zinc-blende AlAs (F-43m), Ge on As's site, charge +1, 2 unpaired electrons by DFT (r2SCAN) (remark: rough, as its electronic state depends on the k-points; sensitive to a small gap between the defect's levels) -> Ge–Al stretching force constant for the nearest Al atom 7.5 eV/Å², k_stretch(Ge–Al) for the 2nd–4th closest Al atoms to Ge 3.1 eV/Å²